Calculated properties

formula & space group & method & remark & result \\
\hline
Ba$_3$PdO$_4$ & I4/mmm & PET-MAD-S 1.6 (machine-learned potential) & - & elastic stiffness coefficient c$_{44}$ 5.39 GPa; Voigt-Reuss-Hill Poisson ratio ν$_{VRH}$ 0.363 \\
ZrPdAgSn & F$\bar{4}$3m & HSE12s & - & elastic stiffness coefficient c$_{44}$ 66.76 GPa; Voigt-Reuss-Hill Poisson ratio ν$_{VRH}$ 0.413 \\
LuScTe & P4/nmm & MACE-MPA-0 (machine-learned potential) & - & elastic stiffness coefficient c$_{44}$ 36.76 GPa; Voigt-Reuss-Hill Poisson ratio ν$_{VRH}$ 0.375; polycrystalline longitudinal sound velocity 3.622 km s⁻¹; aggregate shear-wave velocity V$_S$ 1.620 km s⁻¹; Θ$_D$ (elastic) 188.0 K \\
MgHf$_2$C & P6$_3$/mmc & MACE-MPA-0 (machine-learned potential) & - & elastic stiffness coefficient c$_{44}$ 28.37 GPa; Voigt-Reuss-Hill Poisson ratio ν$_{VRH}$ 0.307 \\
Nb$_4$CN & P$\bar{3}$m1 & SevenNet-l3i5 (machine-learned potential) & - & elastic stiffness coefficient c$_{44}$ 72.54 GPa; Voigt-Reuss-Hill Poisson ratio ν$_{VRH}$ 0.334; polycrystalline longitudinal sound velocity 6.508 km s⁻¹; aggregate shear-wave velocity V$_S$ 3.246 km s⁻¹; Θ$_D$ (elastic) 448.0 K \\
AgZn$_2$GaTe$_4$ & I$\bar{4}$2m & PET-OMat-S (machine-learned potential) & - & elastic stiffness coefficient c$_{44}$ 24.19 GPa; Voigt-Reuss-Hill Poisson ratio ν$_{VRH}$ 0.308; polycrystalline longitudinal sound velocity 3.416 km s⁻¹; aggregate shear-wave velocity V$_S$ 1.798 km s⁻¹; Θ$_D$ (elastic) 191.3 K \\
CdZn4Se2Te3 & R3m & PET-OMat-S (machine-learned potential) & - & elastic stiffness coefficient c$_{44}$ 17.09 GPa; Voigt-Reuss-Hill Poisson ratio ν$_{VRH}$ 0.301; polycrystalline longitudinal sound velocity 3.622 km s⁻¹; aggregate shear-wave velocity V$_S$ 1.933 km s⁻¹; Θ$_D$ (elastic) 210.7 K \\
SrCa$_2$Ag & P4mm & PET-OMat-S (machine-learned potential) & - & elastic stiffness coefficient c$_{44}$ 12.82 GPa; Voigt-Reuss-Hill Poisson ratio ν$_{VRH}$ 0.280; polycrystalline longitudinal sound velocity 3.199 km s⁻¹; aggregate shear-wave velocity V$_S$ 1.767 km s⁻¹; Θ$_D$ (elastic) 176.9 K \\
ZnGeN2 & R-3m & SevenNet-l3i5 (machine-learned potential) & - & elastic stiffness coefficient c$_{44}$ 5.76 GPa; Voigt-Reuss-Hill Poisson ratio ν$_{VRH}$ 0.410; polycrystalline longitudinal sound velocity 6.144 km s⁻¹; aggregate shear-wave velocity V$_S$ 2.394 km s⁻¹; Θ$_D$ (elastic) 374.5 K \\
LaTiPt$_2$Ga & I$\bar{4}$m2 & PET-MAD-S 1.6 (machine-learned potential) & - & elastic stiffness coefficient c$_{44}$ 30.51 GPa; Voigt-Reuss-Hill Poisson ratio ν$_{VRH}$ 0.402; polycrystalline longitudinal sound velocity 3.777 km s⁻¹; aggregate shear-wave velocity V$_S$ 1.528 km s⁻¹; Θ$_D$ (elastic) 190.0 K \\
Ti$_2$TaPd & P4/mmm & EAM (force field) & - & elastic stiffness coefficient c$_{44}$ 82.91 GPa; Voigt-Reuss-Hill Poisson ratio ν$_{VRH}$ 0.377 \\
MgAgInAl & Cm & MACE-MPA-0 (machine-learned potential) & - & elastic stiffness coefficient c$_{44}$ 15.78 GPa; Voigt-Reuss-Hill Poisson ratio ν$_{VRH}$ 0.350; polycrystalline longitudinal sound velocity 3.732 km s⁻¹; aggregate shear-wave velocity V$_S$ 1.793 km s⁻¹; Θ$_D$ (elastic) 215.2 K \\
ScHfRuCo & F$\bar{4}$3m & DFT (PBEsol) & - & elastic stiffness coefficient c$_{44}$ 71.02 GPa; unscreened plasma energy averaged over polarisation directions 3.701 eV; (ρλ)_avg over directions 18.29 10⁻¹⁶ Ω m²; Voigt-Reuss-Hill Poisson ratio ν$_{VRH}$ 0.300; polycrystalline longitudinal sound velocity 5.216 km s⁻¹; aggregate shear-wave velocity V$_S$ 2.790 km s⁻¹ \\
Al$_4$SnSiTe$_2$ & I$\bar{4}$ & PET-OMat-S (machine-learned potential) & - & elastic stiffness coefficient c$_{44}$ 30.24 GPa; Voigt-Reuss-Hill Poisson ratio ν$_{VRH}$ 0.275; polycrystalline longitudinal sound velocity 4.636 km s⁻¹; aggregate shear-wave velocity V$_S$ 2.583 km s⁻¹; Θ$_D$ (elastic) 278.8 K \\
BSi2As & I-42d & DFT (PBEsol) & - & elastic stiffness coefficient c$_{44}$ 102.8 GPa; Voigt-Reuss-Hill Poisson ratio ν$_{VRH}$ 0.198; empirically predicted hardness H$_V$ 12.72 GPa; polycrystalline longitudinal sound velocity 7.824 km s⁻¹; aggregate shear-wave velocity V$_S$ 4.800 km s⁻¹; Θ$_D$ (elastic) 624.5 K \\
TiCoAl & I4mm & EAM (force field) & doubtful: it relaxed to a cell whose proportions differ from the given one's by over 8% & elastic stiffness coefficient c$_{44}$ 63.49 GPa; Voigt-Reuss-Hill Poisson ratio ν$_{VRH}$ 0.321; polycrystalline longitudinal sound velocity 5.731 km s⁻¹; aggregate shear-wave velocity V$_S$ 2.941 km s⁻¹; Θ$_D$ (elastic) 397.4 K \\